According to r2SCAN, Zn₂GeO₄ (Imma) (at the lattice parameters of Zn₂SiO₄) has a mean distance to the closest neighbouring atom of 1.842 angstrom and an average Ge-site bond length (4 nearest neighbors) of 1.750 angstrom.

At the BLYP level, cesium thallium indium bromide (CsTlIn₂Br₄) (P2/m) shows an E_f of -1.18 eV per atom.

According to evGW@r2SCAN, AgBO2 (C2/c) has a calculated direct gap Eg,dir of 4.259 eV.

At the PBEsol level, MgSc3Mn2 (P4/mmm) (on the lattice of MgSc3Ru2) shows a mean distance to the closest neighbouring atom of 2.816 angstrom and an average Mn-site bond length (8 nearest neighbors) of 2.739 angstrom.

At the HSE06 level, Al₃GaSb₂Bi₂ (Fmm2) (uniaxially strained by -1% along [010]) shows a calculated direct gap Eg,dir of 0.747 eV, an energy difference ΔE with respect to the unstrained lattice of 0.764 meV atom⁻¹ and a σ_uniaxial (tensile > 0) of -0.804 GPa.

According to r2SCAN, MoTiSiGe₃ (C2) has a crystallographic density Dx of 7.167 g cm⁻³, a mean distance to the closest neighbouring atom of 2.560 angstrom, a lattice parameter a of 4.841 angstrom, a lattice parameter b of 8.630 angstrom, a unit-cell parameter c of 4.953 angstrom and a lattice parameter β (conventional cell) of 119.2 degrees.

At the HSE06 level, indium zirconium fluoride (In₂ZrF₆) (P3̄m1) (ε_biax = -3.6% in the (0001) plane) shows a calculated direct gap Eg,dir of 4.349 eV.

According to CHGNet 0.3.0 (machine-learned potential), lanthanum iridium phosphide (LaIr₂P₂) (I4/mmm) (at a pressure of 6 GPa) (remark: doubtful: it relaxed to a cell whose proportions differ from the given one's by over 8%) has a minimum optical phonon frequency ω_min at the Γ point (imaginary modes negative) of 78.09 cm-1.

According to SevenNet-0 (machine-learned potential), intermetallic CdCoNiPb (F4̄3m) (at the lattice parameters of CdRhNiPb) (remark: without LO-TO splitting) has a highest phonon wavenumber at q = 0 (without LO–TO splitting) of 130 cm-1.

At the MACE-MPA-0+D3(BJ) (machine-learned potential) level, Mg₂Zn₃STe₄ (R3m) (ε_biax = +1.5% in the (112̄0) plane) shows an energy difference ΔE with respect to the unstrained lattice of 3.326 meV atom⁻¹ and an average in-plane normal stress (+ tensile, − compressive) of 1.258 GPa.

At the LDA level, Hf₃MoCN₃ (Amm2) shows a density of states within about 0.2 eV of the Fermi energy of 0.329 states/eV per atom.

At the PBEsol level, francium lead fluoride (FrPbF₃) (Pm3̄m) shows a cell volume per atom of 22.6 Å³/atom.

According to PBEsol, intermetallic CoPdNi₄ (P2/m) has a density of states within about 0.4 eV of the Fermi energy of 1.386 states/eV per atom, a spin polarization near the Fermi level of -69.53 %, a highest phonon frequency at q = 0 for the cell used in the calculation of 297.2 cm-1, a highest spin moment of any atom of 1.838 μB and an excess enthalpy over a mechanical mixture of I4/mmm CoNi₂ and I4/mmm PdNi₂ of 27.74 meV atom⁻¹.

At the HSE06 level, lanthanum gallium selenide (La₂GaSe) (R3̄m) (remark: doubtful) shows a mean carrier speed at the Fermi energy of 5.778 10⁵ m/s.

At the MS0 level, ordered Mg₀.₅Hg₀.₅O (R3̄m) shows a cell volume per atom of 13.4 Å³/atom.

According to vdW-DF3-opt2, mercury bismuth phosphide (HgBiP) (P3m1) (remark: doubtful) has a mean carrier speed at the Fermi energy of 8.248 10⁵ m/s.

At the MACE-MPA-0 (machine-learned potential) level, Sr₂Au₂AsPO₈ (Amm2) shows a cell volume per atom of 15.3 Å³/atom.

At the WC level, Na4Cl3Br (Pm-3m) shows a calculated Eg of 4.74 eV.

According to MACE-MPA-0 (machine-learned potential), Zr5TiO6 (P-6) has a highest phonon frequency at q = 0 for the cell used in the calculation of 536.4 cm-1 and an excess enthalpy over a mechanical mixture of P6̄2m TiO and P6̄2m ZrO of -7.989 meV atom⁻¹.

At the HSEsol level, GeSi₂ (P3m1) (uniaxially strained by -1.2% along [0001]) shows a calculated direct gap Eg,dir of 1.718 eV.

At the r2SCAN level, intermetallic ZrTa₂Ga₄ (I4/mmm) shows an E_f of -0.42 eV per atom.

According to MGGAC, Fr₂MnI₄Cl₂ (I4/mmm) has a calculated Eg of 0.00 eV.

At the PBEsol level, TiTaW2 (Pmmm) shows a density of states within about 0.2 eV of the Fermi energy of 1.216 states/eV per atom, a mean carrier speed at the Fermi energy of 4.530 10⁵ m/s, a G_VRH of 68.78 GPa, a Young's modulus (Voigt–Reuss–Hill average) of 188.0 GPa, an unscreened plasma energy averaged over polarisation directions of 7.505 eV and a ρ0λ averaged over transport directions of 5.039 10⁻¹⁶ Ω m².

At the TPSS level, BaFe₂PAs (Fmm2) shows a calculated Eg of 0.00 eV.